First-principles data

crystal  space group  case  functional  result  expt.
CaYBiSe₄  P2/m  -  r2SCAN+rVV10  theoretical density 5.47 g/cc; cohesive energy per atom 4.43 eV per atom  -
YTl2  Cmmm  (131) surface, slab: large  BEEF-vdW, on RPBE's structures  ΔE_ads of O* (DFT, BEEF-vdW) -2.67 eV  -
ordered Cd₀.₂Zn₀.₈Te  I4̄  -  HSE06  computed energy band gap 2.1 eV  -
MgHgSi₂As₄  I4̄  nitrogen interstitial (Nᵢ)  the study of a defect (r2SCAN, against HSE06's band edges)  defect formation energy at mid-gap under the most favorable growth conditions 3.34 eV; midgap interstitial formation energy E_form relative to the elemental phase 1.28 eV  -
AgSb₃  R3̄m  -  r2SCAN+rVV10  mean atomic volume 26 Å³/atom  -
PdCd₈Sn₇Sb₈As₈  P1  -  HSE06  computed energy band gap 0.0 eV  -
Hf₂Nb₂C₃  R3̄m  (101̄7) surface plane  RPBE  non-dissociative CO adsorption energy with the RPBE functional -1.98 eV  -
CdHfO₃  R3̄  -  r2SCAN  theoretical density 8.57 g/cc; E_compound − E_competing phases 25 meV/atom; cohesive energy per atom 5.95 eV per atom  -
Rh₂UO₆  P4₂/mnm  -  DD-r2SCANH with spin-orbit coupling  computed energy band gap 1.4 eV  -
LiVO₃  R3̄  -  r2SCAN  magnetic moment per atom 0.0 μ_B/atom  -
Cr₃B₂  P4/mbm  -  r2SCAN  magnetic moment per atom 0.0 μ_B/atom  -
Y₄Ga₂N  I4/mmm  -  r2SCAN  rigidity modulus 42 GPa; elastic modulus 107 GPa  -
SrZn₂O₃  Cmc2₁  -  r2SCAN  computed minimum direct band gap 2.12 eV  -
Fe₃GaSi₂  P2₁2₁2₁  -  r2SCAN  mean atomic volume 12 Å³/atom  -
InS  I4/mmm  -  HSE06  computed energy band gap 0.6 eV  InS (β, orthorhombic, Pnnm): band gap = 2.07 eV (indirect)
Na₂MgSiO₄  Pc  -  a calculation of effective masses (r2SCAN on HSE06's structure, without spin-orbit coupling)  splitting between the top two valence bands at the VBM 0.07 eV  -
Ti₃Tc₂Pd  P3̄m1  -  r2SCAN  rigidity modulus 94 GPa; elastic modulus 244 GPa  -
Pd₅S₂  C2/c  (001) surface plane, slab: large  r2SCAN  ΔE_ads(CO) at the r²SCAN level -1.243 eV  -
Sr₂GeO₄  Pna2₁  nickel-for-germanium substitution (Ni_Ge)  r2SCAN, against HSE06's band edges  donor level below the CBM 4.21 eV; defect acceptor level above the valence band edge 2.19 eV; deepest defect transition level, from the nearer of the VBM and CBM 2.19 eV  -
Tl₂B₂Se₇  C2/c  -  r2SCAN  magnetic moment per atom 0.0 μ_B/atom  -
Ti₄TaC₄  I4/m  (001) surface plane  r2SCAN  r2SCAN molecular adsorption energy of NH₃ -1.06 eV  -
Nd₂ThSi₄  Immm  -  r2SCAN  theoretical density 6.68 g/cc; E_compound − E_competing phases -8 meV/atom; DOS at the Fermi level 0.42 per eV per atom  -
BiCu₂O₄  I4₁/a  -  r2SCAN+rVV10  theoretical density 8.29 g/cc; E_compound − E_competing phases -32 meV/atom; cohesive energy per atom 4.17 eV per atom  -
GdGa₆  P4/nbm  -  r2SCAN  mean atomic volume 19 Å³/atom  -